Task: estimate the ωB97M-V//ωB97X-D3(BJ) result for gaseous MgCp (name: (cyclopentadienyl)magnesium) (remark: not checked against measurements).
Answer: vertical IP 6.60 eV, adiabatic IP 6.44 eV, vertical electron affinity (VEA) 0.79 eV, adiabatic electron affinity (AEA) 1.05 eV and vertical detachment energy of the anion 1.89 eV

Q: What does r²SCAN-D4//ωB97X-D3(BJ) give for gaseous PbBr2 (name: lead dibromide) (remark: not checked against measurements)?
A: The vertical IP is 9.55 eV, the adiabatic IP is 9.24 eV, the vertical electron affinity (VEA) is 1.62 eV, the adiabatic electron affinity (AEA) is 1.88 eV and the vertical detachment energy of the anion is 1.98 eV.

Task: estimate the B2GP-PLYP-D3(BJ)//ωB97X-D3(BJ) result for gaseous HfHF3 (name: trifluorohydridohafnium) (remark: not checked against measurements).
Answer: vertical IP 11.92 eV, adiabatic IP 11.00 eV, adiabatic electron affinity (AEA) 0.21 eV and vertical detachment energy of the anion 1.59 eV

Q: What does B2GP-PLYP-D3(BJ)//ωB97X-D3(BJ) give for gaseous Ru(O)H2 (name: dihydridooxoruthenium) (remark: not checked against measurements)?
A: The vertical IP is 8.96 eV, the adiabatic ionisation energy to the rearranged cation is 8.29 eV, the vertical electron affinity (VEA) is 1.17 eV, the adiabatic electron affinity (AEA) is 1.58 eV and the vertical detachment energy of the anion is 1.99 eV.

Task: estimate the B2GP-PLYP-D3(BJ)//ωB97X-D3(BJ) result for gaseous MnF (name: manganese monofluoride) (remark: not checked against measurements).
Answer: vertical IP 8.10 eV, adiabatic IP 8.00 eV, vertical electron affinity (VEA) 1.12 eV, adiabatic electron affinity (AEA) 1.17 eV and vertical detachment energy of the anion 1.20 eV

Task: estimate the B2GP-PLYP-D3(BJ)//ωB97X-D3(BJ) result for gaseous SiCl3(SH) (name: trichloro(sulfanyl)silane) (remark: not checked against measurements).
Answer: vertical IP 10.42 eV, adiabatic IP 9.95 eV, adiabatic electron affinity (AEA) 0.61 eV and vertical detachment energy of the anion 2.78 eV

Q: What does ωB97M-V//ωB97X-D3(BJ) give for gaseous WEtCl5 (name: pentachloro(ethyl)tungsten) (remark: not checked against measurements)?
A: The vertical IP is 9.96 eV, the adiabatic ionisation energy to the rearranged cation is 7.11 eV and the vertical electron affinity (VEA) is 3.65 eV.

Q: What does ωB97M-V//ωB97X-D3(BJ) give for gaseous GeH2Br2 (name: dibromogermane)?
A: The vertical IP is 10.62 eV.

Task: estimate the r²SCAN-D4//ωB97X-D3(BJ) result for gaseous Rh(NMe2) (name: (dimethylamido)rhodium) (remark: not checked against measurements).
Answer: vertical IP 6.73 eV, vertical electron affinity (VEA) 0.75 eV, adiabatic electron affinity (AEA) 0.77 eV and vertical detachment energy of the anion 0.85 eV

Task: estimate the PBE0-D3(BJ)//ωB97X-D3(BJ) result for gaseous SeO2Br (name: bromodioxoselenium) (remark: not checked against measurements).
Answer: vertical IP 10.96 eV, adiabatic ionisation energy to the rearranged cation 9.22 eV, vertical electron affinity (VEA) 3.84 eV, adiabatic electron affinity (AEA) 4.34 eV and vertical detachment energy of the anion 4.58 eV

Q: What does PBE0-D3(BJ)//ωB97X-D3(BJ) give for gaseous MoCl4(PMe3) (name: tetrachloro(trimethylphosphine)molybdenum) (remark: not checked against measurements)?
A: The vertical IP is 8.11 eV, the adiabatic IP is 7.94 eV, the vertical electron affinity (VEA) is 1.78 eV, the adiabatic electron affinity (AEA) is 2.59 eV and the vertical detachment energy of the anion is 3.13 eV.

Q: What does r²SCAN-D4//ωB97X-D3(BJ) give for gaseous AlMe2(O2CH) (name: (formato)dimethylaluminium) (remark: not checked against measurements)?
A: The vertical IP is 9.58 eV and the adiabatic IP is 8.87 eV.

Task: estimate the B2GP-PLYP-D3(BJ)//ωB97X-D3(BJ) result for gaseous MoMeCl3 (name: trichloro(methyl)molybdenum) (remark: not checked against measurements).
Answer: vertical IP 8.43 eV, adiabatic IP 8.28 eV, vertical electron affinity (VEA) 1.47 eV, adiabatic electron affinity (AEA) 2.23 eV and vertical detachment energy of the anion 2.93 eV

Q: What does PBE0-D3(BJ)//ωB97X-D3(BJ) give for gaseous GeMeBr3 (name: tribromo(methyl)germane) (remark: not checked against measurements)?
A: The vertical IP is 10.11 eV, the adiabatic IP is 9.74 eV, the vertical electron affinity (VEA) is 0.42 eV, the adiabatic electron affinity (AEA) is 1.64 eV and the vertical detachment energy of the anion is 3.01 eV.

Q: What does PBE0-D3(BJ)//ωB97X-D3(BJ) give for gaseous Sc(NH2)2 (name: diamidoscandium) (remark: not checked against measurements)?
A: The vertical IP is 5.85 eV, the adiabatic IP is 5.74 eV, the vertical electron affinity (VEA) is 0.49 eV, the adiabatic electron affinity (AEA) is 0.55 eV and the vertical detachment energy of the anion is 0.54 eV.

Q: What does B2GP-PLYP-D3(BJ)//ωB97X-D3(BJ) give for gaseous GaH3(thf) (name: trihydrido(tetrahydrofuran)gallium) (remark: not checked against measurements)?
A: The vertical IP is 9.81 eV and the adiabatic IP is 8.57 eV.

Task: estimate the B2GP-PLYP-D3(BJ)//ωB97X-D3(BJ) result for gaseous Ir(allyl)(CO)3 (name: (allyl)tricarbonyliridium) (remark: not checked against measurements).
Answer: vertical IP 8.36 eV, adiabatic IP 7.76 eV, adiabatic electron affinity (anion optimises to a rearranged structure) 0.62 eV and vertical detachment energy (VDE) of the structurally rearranged anion 1.43 eV

Q: What does ωB97M-V//ωB97X-D3(BJ) give for gaseous Ge(CH2Ph)Cl3 (name: (benzyl)trichlorogermane) (remark: not checked against measurements)?
A: The vertical IP is 9.01 eV, the adiabatic IP is 8.71 eV, the adiabatic electron affinity (AEA) is 1.42 eV and the vertical detachment energy of the anion is 3.25 eV.

Task: estimate the ωB97M-V//ωB97X-D3(BJ) result for gaseous ZrBr2 (name: zirconium dibromide) (remark: not a one-electron transition, so may not be a spectrum's first strong band).
Answer: vertical IP 7.39 eV

Q: What does ωB97M-V//ωB97X-D3(BJ) give for gaseous SnI4 (name: tin tetraiodide) (remark: not checked against measurements)?
A: The vertical IP is 9.67 eV, the adiabatic IP is 9.18 eV and the adiabatic electron affinity (AEA) is 2.73 eV.

Q: What does r²SCAN-D4//ωB97X-D3(BJ) give for gaseous HCOCl (name: formyl chloride) (remark: this method's mean absolute error is over its lab check's limit)?
A: The vertical IP is 11.46 eV.

Q: What does B2GP-PLYP-D3(BJ)//ωB97X-D3(BJ) give for gaseous TiO (name: titanium monoxide) (remark: not checked against measurements)?
A: The vertical IP is 6.79 eV, the vertical electron affinity (VEA) is 1.05 eV, the adiabatic electron affinity (AEA) is 1.10 eV and the vertical detachment energy of the anion is 1.09 eV.

Task: estimate the r²SCAN-D4//ωB97X-D3(BJ) result for gaseous Mo(CO)2(NH3) (name: amminedicarbonylmolybdenum) (remark: not checked against measurements; a ground state's spin is unsure).
Answer: vertical IP 6.62 eV, adiabatic IP 6.47 eV, vertical electron affinity (VEA) 0.73 eV and adiabatic electron affinity (AEA) 0.81 eV

Task: estimate the B2GP-PLYP-D3(BJ)//ωB97X-D3(BJ) result for gaseous CCl2BrI (name: bromodichloroiodomethane).
Answer: vertical IP 9.68 eV

Q: What does r²SCAN-D4//ωB97X-D3(BJ) give for gaseous Si(nPr)(OMe)3 (name: trimethoxy(propyl)silane) (remark: not checked against measurements)?
A: The vertical IP is 9.07 eV and the adiabatic IP is 8.56 eV.

Q: What does PBE0-D3(BJ)//ωB97X-D3(BJ) give for gaseous SnH3Me (name: trihydrido(methyl)tin) (remark: not checked against measurements)?
A: The vertical IP is 10.50 eV and the adiabatic IP is 9.41 eV.

Q: What does ωB97M-V//ωB97X-D3(BJ) give for gaseous B(OH) (name: hydroxoboron) (remark: not checked against measurements)?
A: The vertical IP is 9.98 eV and the adiabatic IP is 9.73 eV.

Q: What does B2GP-PLYP-D3(BJ)//ωB97X-D3(BJ) give for gaseous AlH(OiPr) (name: hydrido(isopropoxo)aluminium) (remark: not checked against measurements)?
A: The vertical IP is 7.58 eV, the adiabatic IP is 6.62 eV, the vertical electron affinity (VEA) is 0.70 eV, the adiabatic electron affinity (AEA) is 1.06 eV and the vertical detachment energy of the anion is 1.42 eV.

Task: estimate the PBE0-D3(BJ)//ωB97X-D3(BJ) result for gaseous ZrCp(NMe2)2 (name: (cyclopentadienyl)bis(dimethylamido)zirconium) (remark: not checked against measurements).
Answer: vertical IP 5.37 eV and adiabatic IP 5.21 eV

Q: What does ωB97M-V//ωB97X-D3(BJ) give for gaseous AsFBr2 (name: dibromofluoroarsine)?
A: The vertical IP is 10.51 eV.

Task: estimate the CCSD(T)//ωB97X-D3(BJ) result for gaseous BH(OiPr) (name: hydrido(isopropoxo)boron) (remark: not checked against measurements).
Answer: vertical IP 7.63 eV, adiabatic IP 5.99 eV, adiabatic electron affinity (AEA) 0.17 eV and vertical detachment energy of the anion 0.44 eV

Q: What does PBE0-D3(BJ)//ωB97X-D3(BJ) give for gaseous CuO (name: copper monoxide) (remark: not checked against measurements)?
A: The vertical IP is 9.26 eV, the adiabatic electron affinity (AEA) is 1.41 eV and the vertical detachment energy of the anion is 1.42 eV.